Calculated properties

crystal & space group & functional & magnetic moment [μB per atom] \\
\hline
Li$_2$GeVO$_5$ & #129 & PBEsol & 0.00 \\